Computed values

Compound; Symmetry; Method; Result
Sc2Al3SiGe; Cm, No. 8; r²SCAN; "mean interatomic distance between germanium and its 9 nearest neighbouring atoms 2.727 angstrom; mean interatomic distance between silicon and its 9 nearest neighbouring atoms 2.707 angstrom"
Zr4Ir4Si3Ge; Pm, No. 6; r²SCAN; "mean interatomic distance between germanium and its 9 nearest neighbouring atoms 2.695 angstrom; mean interatomic distance between silicon and its 9 nearest neighbouring atoms 2.659 angstrom"
PdPtNi2SiGe; P21/m, No. 11; r²SCAN; "mean interatomic distance between germanium and its 9 nearest neighbouring atoms 2.526 angstrom; mean interatomic distance between silicon and its 9 nearest neighbouring atoms 2.431 angstrom"
Mn2Co2SiGe; Pmn21, No. 31; r²SCAN; mean interatomic distance between germanium and its 9 nearest neighbouring atoms 2.477 angstrom